Computed values

HSE06 gives the Sn_Ti defect (site 1 of 4) in Ti₄VC₂N₃ (space group R3m, No. 160) (1 in every 16 substituted) a ΔE_sub of 7.1 eV.

r²SCAN predicts that the neutral Vac_Zn defect in ScZnRhO₄ (space group Imma, No. 74) (28-atom host supercell) has a mean radial displacement of the defect's first coordination shell (positive outward) of 0.114 Å and a maximum displacement of a host atom from its unrelaxed position of 0.138 Å.

r²SCAN predicts that the neutral Kᵢ defect in CsKSeF₆ (space group P312, No. 149) (27-atom host supercell) has a total magnetization of the cell of 1 Bohr magnetons and a largest atomic spin magnetic moment of 0.184 Bohr magnetons.

r²SCAN+D4 predicts that BaAgI₃ (space group C2/m, No. 12) has a formation energy of -1.5 eV/atom.

HSE06 predicts that Li2Pb2S3 (space group C2/m) has a cell volume per atom of 23 Å3/atom.

r²SCAN+SOC gives Pd2Cu7 (space group P-31m) a calculated band-gap energy of 0.0 eV.

SevenNet-0+D3(BJ) (machine-learned potential) predicts that MgHg₄Se₄Te (space group I4̄m2, No. 119) has a cell volume per atom of 30 Å3/atom.

vdW-DF-cx predicts that the (110) facet of MgRuCoSi (space group F4̄3m, No. 216) (film 12.3 angstroms in thickness) (remark: doubtful) has a work function of 4.1 eV.

HSE06 predicts that the (112̄0) facet of PtPdNi₂ (space group R3m, No. 160) (film 5.3 angstroms in thickness) has a magnetic moment of 0.7 μ_B/atom.

HSE06 predicts that the Co_Ti defect in beta-Ti₃Au (space group Pm3̄n, No. 223) (1 in every 24 substituted) has a ΔE_sub of 1.0 eV.

GGA-PBEsol gives ScAlTa2O8 (space group Cmmm) (remark: without LO-TO splitting) a highest optical phonon frequency at Γ of 824 cm⁻¹.

r²SCAN+D4 gives a neutral As-on-S antisite (6-fold site) in Bi4As2S3 (space group P-3m1) (36-atom cell, from the pure elements) an energy of formation of 1.7 eV.

optB86b-vdW predicts that 2H-niobium disulfide has a density of states within about 0.4 eV of the Fermi energy of 0.731 states/eV per atom.

r²SCAN predicts that the In_Y defect in AlB2-type yttrium disilicide (1 in every 8 substituted) has a lattice parameter along the a axis of 4.084 Å, a lattice parameter c of 4.021 Å, a mean distance between the dopant and its 12 nearest neighbours of 3.105 Å and a ΔV_atom/V_atom of 1.096 %.

rVV10 predicts that Ta₃Re₃S₁₁Cl (space group P1, No. 1) (pair in the close arrangement) (remark: doubtful: the average over energy may be far from the value at the Fermi level itself, and can even change the other way) has a density of states within about 0.4 eV of the Fermi energy of 0.308 states/eV per atom.

MACE-MPA-0 (machine-learned potential) gives Sr₂IrCdIn (space group Cm, No. 8) an incompressibility of 36 GPa.